First-principles data

| Formula | Space group | Case | Theory | Remark | Result |
|---|---|---|---|---|---|
| a-Al$_{2}$O$_{3}$/a-InGa$_{3}$Zn$_{2}$O$_{8}$ stack | - | O atom (bonded to 3 Al at 1.75 to 1.96 Å; 2.3 Å from the defect's centre; 5.4 Å into the amorphous Al2O3 from the other interface) at an O vacancy (charge +2; 5.2 Å into the amorphous Al2O3 from the interface) in a stack | PBEsol ΔSCF on HSE06 geometries | atoms' shifts narrowly missed their lab check; one small model of the interface | core-level O 1s binding-energy shift (relative to the mean line inside the amorphous Al2O3 without the defect) 0.82 eV; initial-state part of the O 1s shift (relative to the mean line inside the amorphous Al2O3 without the defect) 0.87 eV; final-state (screening) part of the O 1s shift (relative to the mean line inside the amorphous Al2O3 without the defect) -0.05 eV |
| hexagonal lanthanum oxide | #164 | H–Zr complex ($\mathrm{H_{i}}$–$\mathrm{Zr_{La}}$), charge 0, on the O site with 4 La at 2.37 to 2.45 Å, atom: O with 4 La at 2.31 to 2.58 Å and 3 O at 2.85 to 2.88 Å, part of the defect | r2SCAN ΔSCF | such values missed their lab check | core-level O 1s binding-energy shift (relative to the mean over O's sites in the perfect crystal) -0.17 eV; initial-state part of the O 1s shift (relative to the mean over O's sites in the perfect crystal) -0.30 eV; final-state (screening) part of the O 1s shift (relative to the mean over O's sites in the perfect crystal) 0.13 eV |
| amorphous Ga-Zn-O with Ga:Zn = 1:1 | - | O atom (neighbours Ga at 1.82 Å (which has 4 O), Ga at 1.83 Å (4 O), Zn at 1.93 Å (4 O)), defect-free, quenched sample 5 | HSE06 ΔSCF on r2SCAN geometries | not checked against measurements; a learned potential made the glass | core-level O 1s binding-energy shift (relative to its element's mean in the defect-free film) 0.26 eV |
| pristine bixbyite-type In$_{2}$O$_{3}$(111) | - | O atom (bonded to H and C, and to In of the surface; donating an H bond to O) of intact adsorbed MeOH, coverage 0.56 per nm² | HSE06 ΔSCF on r2SCAN+rVV10 geometries | not checked against measurements | core-level O 1s binding-energy shift (relative to O bonded to H and C in gaseous MeOH) -0.83 eV |
| amorphous In-Zn oxide (In:Zn = 2:1) | - | O atom (of a hydroxyl; neighbours In at 2.07 Å (which has 5 O), In at 2.15 Å (6 O); H at 0.989 Å; 0.99 Å from the defect) at interstitial H (charge +1; as a hydroxyl; nearest metals Zn at 2.4 Å, In at 2.6 Å, In at 2.7 Å, In at 2.7 Å and Zn at 3.0 Å) | LAK ΔSCF on r2SCAN geometries | a learned potential made the glass; includes a lasting rearrangement of the glass; without the cell's charged background, about 0.2 eV higher per unit of positive charge | core-level O 1s binding-energy shift (relative to its element's mean in the defect-free film) 1.49 eV |
| a-HfO$_{2}$-coated WSe$_{2}$ monolayer | - | O atom (bonded to 3 Hf at 2.04 to 2.16 Å; 3.1 Å from the defect's centre; 6.1 Å into the amorphous HfO2 from the other interface) at an O vacancy (charge 0; 6.4 Å into the amorphous HfO2 from the interface) in a stack | r2SCAN ΔSCF on HSE06+D3(BJ) geometries | atoms' shifts narrowly missed their lab check; one small model of the interface | core-level O 1s binding-energy shift (relative to the same atom without the defect) -0.06 eV |
| Al$_{2}$O$_{3}$ on (0001) GaN | - | added O atom (bonded to 4 Ga at 1.98 to 2.11 Å; 1.5 Å into the GaN from the interface at the Ga face (0001) of GaN) at an N vacancy with added O (charge +1; 1.5 Å into the GaN from the interface at the Ga face (0001) of GaN) in a stack | r2SCAN ΔSCF on HSE06 geometries | atoms' shifts narrowly missed their lab check; one small model of the interface; the glass has partly ordered; includes this model's interface dipole | core-level O 1s binding-energy shift (relative to the mean line inside the amorphous Al2O3 without the defect) 0.91 eV |
| non-crystalline In–Ga–Zn oxide with [In]:[Ga]:[Zn] = 3:2:1 | - | O atom (neighbours Ga at 1.87 Å (which has 4 O), Zn at 1.91 Å (3 O), In at 2.18 Å (5 O), In at 2.48 Å (6 O); 2.47 Å from the defect) at an O vacancy (charge +2; the missing O was bonded to 2 In, 1 Ga and 1 Zn; nearest metals In at 2.3 Å, In at 2.3 Å, Ga at 2.3 Å, Zn at 2.4 Å and Ga at 3.6 Å) | r2SCAN ΔSCF | not checked against measurements; a learned potential made the glass; includes a lasting rearrangement of the glass; without the cell's charged background, about 0.2 eV higher per unit of positive charge | core-level O 1s binding-energy shift (relative to its element's mean in the defect-free film) 1.43 eV |
| monoclinic HfO2(001) between Ti3AlC(001) electrodes | - | O atom (bonded to 3 Hf at 2.06 to 2.36 Å and 1 Ti at 2.26 Å; 3.9 Å from the defect's centre; 3.1 Å into the monoclinic HfO2(001) from the electrode's outer plane) at Cl on C's site (0.8 Å into the electrode from the electrode's outer plane) in a stack | r2SCAN ΔSCF | atoms' shifts narrowly missed their lab check; one small model of the interface; includes a wider rearrangement of the stack; the stack's own moments are left out; the shift's zero is unsure by a few tenths of an eV | core-level O 1s binding-energy shift (relative to the mean line 3 to 5.5 Å from the metal in the monoclinic HfO2(001) without the defect) -0.15 eV |
| amorphous SiO$_{2}$ with a surface OH density of 4.1 nm⁻² | - | O atom (in a molecule with no bond to the surface; bonded to H and Si; accepting an H bond from O, donating an H bond to O) of intact adsorbed SiMe3(OH), coverage 0.69 per nm² | HSE06 ΔSCF on r2SCAN+rVV10 geometries | not checked against measurements; one small patch, and a learned potential made the glass; the surface is metastable, as it has a lower form | core-level O 1s binding-energy shift (relative to O bonded to H and Si in gaseous SiMe3(OH)) -0.34 eV |
| m-phase HfO$_{2}$(001) on an amorphous SiO$_{2}$ layer | - | O atom (bonded to 1 H at 0.97 Å and 2 Si at 1.71 to 1.76 Å; bonded to the added H; 2.4 Å into the amorphous SiO2 from the interface) at interstitial H (charge +1; 3.3 Å into the amorphous SiO2 from the interface) in a stack | PBEsol ΔSCF on HSE06 geometries | atoms' shifts narrowly missed their lab check; one small model of the interface | core-level O 1s binding-energy shift (relative to the same atom without the defect) 3.83 eV; initial-state part of the O 1s shift (relative to the same atom without the defect) 3.53 eV; final-state (screening) part of the O 1s shift (relative to the same atom without the defect) 0.30 eV |
| 4H-SiC(11$\bar{2}$0)/SiO$_{2}$ interface structure | - | O atom (bonded to 1 C at 1.48 Å and 1 Si at 1.70 Å with an angle of 119°; 2.6 Å from the defect's centre; 0.9 Å into the amorphous SiO2 from the interface) at an O vacancy (charge 0; 3.1 Å into the amorphous SiO2 from the interface) in a stack | PBEsol ΔSCF on HSE06 geometries | atoms' shifts narrowly missed their lab check; one small model of the interface | core-level O 1s binding-energy shift (relative to the mean line inside the amorphous SiO2 without the defect) -0.83 eV; initial-state part of the O 1s shift (relative to the mean line inside the amorphous SiO2 without the defect) 0.44 eV; final-state (screening) part of the O 1s shift (relative to the mean line inside the amorphous SiO2 without the defect) -1.27 eV |
| bare m-HfO$_{2}$($\bar{1}$11) surface | - | O atom (in C3H5O2; bonded to C, and to Hf of the surface; one of 2 alike) of reacted EtCOOH (split into C3H5O2 (on Hf) and H (on O)), coverage 0.76 per nm² | HSE06 ΔSCF on r2SCAN+rVV10 geometries | not checked against measurements; other products may be lower | core-level O 1s binding-energy shift (relative to O bonded to C in gaseous EtCOOH) -0.91 eV |
| a-HfO$_{2}$-coated MoS$_{2}$ monolayer | - | O atom (bonded to 3 Hf at 2.02 to 2.13 Å; 1.8 Å from the defect's centre; 3.3 Å into the amorphous HfO2 from the interface) at an O vacancy (charge +2; 4.2 Å into the amorphous HfO2 from the interface) in a stack | PBEsol ΔSCF on HSE06+D3(BJ) geometries | atoms' shifts narrowly missed their lab check; one small model of the interface | core-level O 1s binding-energy shift (relative to the same atom without the defect) 1.02 eV; initial-state part of the O 1s shift (relative to the same atom without the defect) 1.02 eV; final-state (screening) part of the O 1s shift (relative to the same atom without the defect) 0.00 eV |
| nitrided SiO2 on Si(110) | - | added O atom (bonded to 2 Si at 1.61 to 1.64 Å with an angle of 140°; 0.1 Å into the amorphous SiO2 from the interface) at an N dangling bond (backed by two Si) with O in place of the N (charge 0; 0.1 Å into the amorphous SiO2 from the interface) in a stack | PBEsol ΔSCF on HSE06 geometries | atoms' shifts narrowly missed their lab check; one small model of the interface | core-level O 1s binding-energy shift (relative to the mean line inside the amorphous SiO2 without the defect) -1.06 eV; initial-state part of the O 1s shift (relative to the mean line inside the amorphous SiO2 without the defect) -0.02 eV; final-state (screening) part of the O 1s shift (relative to the mean line inside the amorphous SiO2 without the defect) -1.04 eV |
| monoclinic zirconia | - | vacancy–Si complex ($\mathrm{Va_{O}}$–$\mathrm{Si_{Zr}}$), charge 0, on the O site with 3 Zr at 2.05 to 2.16 Å, atom: O with 1 Si at 1.69 Å and 2 Zr at 2.14 to 2.22 Å, 1.7 Å from the defect | r2SCAN ΔSCF | such values missed their lab check | core-level O 1s binding-energy shift (relative to the same site in the perfect crystal) 0.54 eV; core-level O 1s binding-energy shift (relative to the mean over O's sites in the perfect crystal) 0.31 eV; initial-state part of the O 1s shift (relative to the same site in the perfect crystal) 0.30 eV; final-state (screening) part of the O 1s shift (relative to the same site in the perfect crystal) 0.24 eV |
| a-Al$_{2}$O$_{3}$/a-InGaZn$_{4}$O$_{7}$ stack | - | O atom (bonded to 2 Al at 1.79 to 1.80 Å and 1 Zn at 1.92 Å; bonded to the added Zn; 2.4 Å into the amorphous Al2O3 from the interface) at Zn on Al's site (charge -1; 2.1 Å into the amorphous Al2O3 from the interface) in a stack | HSE06 ΔSCF | atoms' shifts narrowly missed their lab check; one small model of the interface | core-level O 1s binding-energy shift (relative to the same atom without the defect) -1.02 eV |
| a-Hf$_{0.5}$Zr$_{0.5}$O$_{2}$/a-SiO$_{2}$ stack | - | O atom (bonded to 3 Hf at 2.00 to 2.21 Å; 3.5 Å from the defect's centre; 4.4 Å into the amorphous Hf0.5Zr0.5O2 from the interface) at interstitial H (charge -1; 3.0 Å into the amorphous Hf0.5Zr0.5O2 from the interface) in a stack | HSE06 ΔSCF | atoms' shifts narrowly missed their lab check; one small model of the interface | core-level O 1s binding-energy shift (relative to the mean line inside the amorphous Hf0.5Zr0.5O2 without the defect) -0.53 eV |
| amorphous Al2O3 with 7.2 OH per nm² | - | O atom (bonded to C and Ti, and to Al of the surface; O-C 1.44 Å, O-Ti 1.99 Å, O-surface Al 1.89 Å) of intact adsorbed Ti(OiPr)4, coverage 0.45 per nm² | r2SCAN ΔSCF on r2SCAN+rVV10 geometries | not checked against measurements; one small patch, and a learned potential made the glass; the surface is metastable, as it has a lower form; a bond of the surface opens | core-level O 1s binding-energy shift (relative to O bonded to C and Ti in gaseous Ti(OiPr)4) 0.47 eV; initial-state part of the O 1s shift (relative to O bonded to C and Ti in gaseous Ti(OiPr)4) 0.97 eV; final-state (screening) part of the O 1s shift (relative to O bonded to C and Ti in gaseous Ti(OiPr)4) -0.50 eV |
| amorphous Al2O3 on amorphous InGaZnO4 | - | O atom (bonded to 1 H at 1.00 Å, 1 Ga at 1.90 Å and 1 Zn at 1.95 Å; bonded to the added H; 1.5 Å into the amorphous InGaZnO4 from the interface) at an O vacancy with added 2 H (charge +2; 1.7 Å into the amorphous InGaZnO4 from the interface) in a stack | HSE06 ΔSCF | atoms' shifts narrowly missed their lab check; one small model of the interface | core-level O 1s binding-energy shift (relative to the same atom without the defect) 2.76 eV |
| hydroxylated wurtzite ZnO(0001), with 5.6 bridging OH per nm² | - | O atom (bonded to O and 2 Zn of the surface) of adsorbed atomic O, coverage 0.92 per nm² | PBEsol ΔSCF on r2SCAN+rVV10 geometries | not checked against measurements; the slab has an unscreened polarization field; a bond of the surface opens; less sure, as electrons probably drifted into a level that the hole pulls down | core-level O 1s binding-energy shift (relative to O bonded to 2 H in gaseous H2O) -5.03 eV |
| amorphous In-Zn-O with In:Zn = 1:2 | - | O atom (of those within 4 Å) whose 1s level changes most at an O vacancy (charge +2) | r2SCAN ΔSCF | not checked against measurements; a learned potential made the glass; without the cell's charged background, about 0.2 eV higher per unit of positive charge; some sites aren't minima in HSE06; some sites include a lasting rearrangement of the glass | core-level O 1s binding-energy shift (relative to its element's mean in the defect-free film, mean over the 5 sites where it's bonded to 4 Zn) 0.54 eV |
| Al$_{2}$O$_{3}$/cation-terminated In$_{0.5}$Ga$_{0.5}$As(001) | - | O atom (bonded to 1 Ga at 1.83 Å, 1 Al at 1.86 Å and 1 In at 2.24 Å; 1.8 Å from the defect's centre; 0.4 Å into the amorphous Al2O3 from the interface) at a Ga dangling bond (backed by two As and one O) (charge +1; 0.8 Å into the In0.5Ga0.5As from the interface) in a stack | HSE06 ΔSCF | atoms' shifts narrowly missed their lab check; one small model of the interface; the alloy is an ordered stand-in | core-level O 1s binding-energy shift (relative to the mean line inside the amorphous Al2O3 without the defect) -0.11 eV |
| ordered Hf$_{0.5}$Zr$_{0.5}$O$_{2}$ | #7 | W–Al complex ($\mathrm{W_{Hf}}$–$\mathrm{Al_{Zr}}$), polar orthorhombic phase, Hf and Zr in alternate (001) planes, charge +1, atom: O with 1 W at 1.88 Å, 1 Zr at 2.11 Å and 1 Hf at 2.24 Å, 1.9 Å from the defect | PBEsol ΔSCF on r2SCAN geometries | such values missed their lab check | core-level O 1s binding-energy shift (relative to the same site in the perfect crystal) 0.39 eV; core-level O 1s binding-energy shift (relative to the mean over O's sites in the perfect crystal) 0.61 eV |